Simulation summary

| formula | space group | method | 6d orbital population per Pa atom (occupied states) | occupied Pa 6d band centre relative to E_F [eV] | 5f orbital population per Pa atom (occupied states) | occupied Pa 5f band centre relative to E_F [eV] | 6p orbital population per Po atom (occupied states) | occupied Po 6p band centre relative to E_F [eV] |
|---|---|---|---|---|---|---|---|---|
| orthorhombic PaPo2 | Immm | r²SCAN+rVV10 | 2.7 | -3.34 | 1.8 | -0.76 | 4.1 | -2.99 |